DFT results

Within r2SCAN meta-GGA, a neutral C vacancy (site 2 of 3) in Si2CGe [Cm] (36-atom cell) is found to have a density of electronic states g(E) within roughly 0.4 eV on either side of the Fermi level of 0.140 states/eV per atom.
Zr3WMo2N6 [R3] was studied in DFT (PBEsol), where its density of electronic states g(E) within roughly 0.4 eV on either side of the Fermi level equals 0.261 states/eV per atom, its Hill-averaged shear modulus G_H equals 157.5 GPa, its modulus of elasticity (Hill average) equals 403.9 GPa, its C11 equals 431.5 GPa, its C12 equals 255.6 GPa and its C13 equals 178.2 GPa.
MoAlB [C2/c] was studied in r2SCAN meta-GGA, where its density of electronic states g(E) within roughly 0.4 eV on either side of the Fermi level equals 0.210 states/eV per atom.
Within DFT (PBEsol), Si at the Al position (next to 3 Ni) in NiCuAl4 [P3m1] (1 in 16) is found to have a density of electronic states g(E) within roughly 0.4 eV on either side of the Fermi level of 0.374 states/eV per atom.
bcc niobium was studied in r2SCAN meta-GGA, where its density of electronic states g(E) within roughly 0.4 eV on either side of the Fermi level equals 1.336 states/eV per atom.
Co10Ag3Pd [Pm] was studied in DFT (PBE), where its density of electronic states g(E) within roughly 0.4 eV on either side of the Fermi level equals 0.993 states/eV per atom, its spin polarization near the Fermi level equals -67.22 %, its highest spin magnetic moment among all atomic sites equals 1.806 μ_B and its mixing enthalpy with respect to R-3m Co5Pd2 and R-3m Co5Ag2 equals 3.068 meV per atom.
Within DFT (PBEsol), Ru4PdNi3Si4 [Pm] is found to have a density of electronic states g(E) within roughly 0.4 eV on either side of the Fermi level of 0.720 states/eV per atom.
CaScPt4 [F-43m] was studied in DFT (PBEsol), where its density of electronic states g(E) within roughly 0.4 eV on either side of the Fermi level equals 0.681 states/eV per atom.
A neutral Fe-on-Pd antisite defect in L12 Pd3Fe (32-atom cell) was studied in r2SCAN meta-GGA, where its density of electronic states g(E) within roughly 0.4 eV on either side of the Fermi level equals 0.673 states/eV per atom, its spin polarization near the Fermi level equals -45.04 %, its M_tot per cell equals 38.33 μ_B and its highest spin magnetic moment among all atomic sites equals 3.538 μ_B.
Ga2AsBi [R3m] was studied in r2SCAN meta-GGA, where its density of electronic states g(E) within roughly 0.4 eV on either side of the Fermi level equals 0.070 states/eV per atom.
Within DFT (PBE), a neutral Rh vacancy in CsCl-type MgRh [Pm-3m] (32-atom cell) is found to have a density of electronic states g(E) within roughly 0.4 eV on either side of the Fermi level of 0.690 states/eV per atom.
Within r2SCAN meta-GGA, IrPtNi2Si4 [Pm] is found to have a density of electronic states g(E) within roughly 0.4 eV on either side of the Fermi level of 0.241 states/eV per atom.
Within DFT-LDA, a neutral Ni vacancy in ThCr2Si2-type KNi2Se2 [I4/mmm] (25-atom cell) is found to have a density of electronic states g(E) within roughly 0.4 eV on either side of the Fermi level of 1.114 states/eV per atom.
Sb substituting for Ge (next to 1 Ge and 3 Si) in SnGe2Si5 [P3m1] (1 in 8) was studied in TPSS, where its density of electronic states g(E) within roughly 0.4 eV on either side of the Fermi level equals 0.168 states/eV per atom.
Within r2SCAN meta-GGA, CaSiGe [R3m] is found to have a density of electronic states g(E) within roughly 0.4 eV on either side of the Fermi level of 0.221 states/eV per atom and a mixing enthalpy with respect to R-3m CaSi2 and R-3m CaGe2 of 11.62 meV per atom.
Au at the Cu position (next to 2 Al, 6 Cu and 4 Ni) in NiCu2Al [P2/m] (under +3.6% of biaxial strain in the (010) plane (on the ordered crystal's own axes), 6.25% Au) was studied in optB88-vdW, where its density of electronic states g(E) within roughly 0.4 eV on either side of the Fermi level equals 0.442 states/eV per atom.
Ga at the Cu position in CuZnSe2 [R3m] (1 in 7) was studied in WC, where its density of electronic states g(E) within roughly 0.4 eV on either side of the Fermi level equals 0.435 states/eV per atom.
Within DFT-LDA, rhombohedral trinickel disulfide (under -3% of biaxial strain in the (0001) plane) is found to have a density of electronic states g(E) within roughly 0.4 eV on either side of the Fermi level of 0.417 states/eV per atom.
Ga2NAs [R3m] was studied in DFT (PBE), where its density of electronic states g(E) within roughly 0.4 eV on either side of the Fermi level equals 0.193 states/eV per atom.
Within DFT (PBEsol), Ag at the Ni position in CsCl-type NiMn (1 in 16) is found to have a density of electronic states g(E) within roughly 0.4 eV on either side of the Fermi level of 0.783 states/eV per atom, a spin polarization near the Fermi level of -43.68 %, a M_tot per cell of 68.17 μ_B and a highest spin magnetic moment among all atomic sites of 3.340 μ_B.
Within r2SCAN meta-GGA, a neutral single vacancy in bcc iron (32-atom cell) is found to have a density of electronic states g(E) within roughly 0.4 eV on either side of the Fermi level of 0.729 states/eV per atom, a spin polarization near the Fermi level of -39.36 %, a M_tot per cell of 79.39 μ_B and a highest spin magnetic moment among all atomic sites of 2.792 μ_B.
Within r2SCAN meta-GGA, C at the N position (site 4 of 4) in Ga2AlN2P [P3m1] (1 in 12) is found to have a density of electronic states g(E) within roughly 0.4 eV on either side of the Fermi level of 0.057 states/eV per atom.
cubic scandium dodecaboride was studied in DFT (PBEsol) (remark: doubtful), where its density of electronic states g(E) within roughly 0.4 eV on either side of the Fermi level equals 0.080 states/eV per atom.
A neutral Sn vacancy in α-tin monoxide [P4/nmm] (under -0.75% of biaxial strain in the (001) plane, 32-atom cell) was studied in rVV10, where its density of electronic states g(E) within roughly 0.4 eV on either side of the Fermi level equals 0.117 states/eV per atom.